Simulation summary

SevenNet-l3i5 (machine-learned potential) predicts that Ca2Ag7AuP4 in Pm (+2.4% biaxial strain in the (001) plane, other dimensions held) has an energy relative to the unstrained structure of 10.60 meV atom⁻¹ and a half-trace of the in-plane stress tensor (compression negative) of 3.464 GPa.

GAM predicts that Sc5Co in C2/m ((001) plane strained biaxially by +1%) has an electronic density of states near the Fermi level (within about 0.2 eV) of 1.342 states/eV per atom.

MS-PBEl gives NbIrCoCu in F-43m a formation energy per atom of -0.18 eV per atom.

DFT-PBEsol gives Cs2NaMnH6 in P-3m1 (+3% biaxial strain in the (0001) plane) a largest on-site spin moment of 2.075 Bohr magnetons, an energy relative to the unstrained structure of 2.869 meV atom⁻¹ and a half-trace of the in-plane stress tensor (compression negative) of 0.916 GPa.

HSE12s gives scandium sesquiselenide in Fddd (under uniaxial strain of +1.5% in the [001] direction) a computed smallest direct gap of 1.548 eV. As measured, unstrained Sc2Se3 (Fddd) has a band gap of 2.13 eV.

DFT (LDA) gives Co2WSi3 in P-4m2 (remark: doubtful: the gap is so narrow that the bands may be crossed or inverted) a computed Eg of 0.06 eV.

DFT-HSE06 predicts that BaCu4P2 in R-3m (under biaxial strain of -3% in the (0001) plane, other dimensions fixed) has an electronic density of states near the Fermi level (within about 0.2 eV) of 0.167 states/eV per atom.

DFT-PBEsol predicts that TiVO4 in I4_1md (under uniaxial strain of +2% in the [100] direction) has a magnetic moment of 0.17 μ_B/atom.

MACE-MPA-0 (machine-learned potential) gives V7Cr6 in R-3m a min. optical phonon freq. at Γ (imag. as negative) of 95.28 cm-1.

DFT-r2SCAN gives Cs2ReF6 in P-3m1 (-1.5% biaxial strain in the (0001) plane) a strain perpendicular to the (0001) plane of 1.801 %.

SCAN predicts that HfTi2VO8 in C222 ((100) plane strained biaxially by -0.8%) has a magnetic moment of 0.08 μ_B/atom.

DFT-r2SCAN gives LaYAl2 in Amm2 a computed Eg of 0.00 eV.